Calculated properties

Calculations on ordered W<sub>0.75</sub>Mo<sub>1.25</sub>Ta (space group Imm2) with AM05 (remark: doubtful: it includes the strain energy of another functional's geometry) yield an excess enthalpy over a mechanical mixture of Fm-3m WMo<sub>3</sub> and Fm-3m WTa<sub>3</sub> of -98.50 meV atom⁻¹.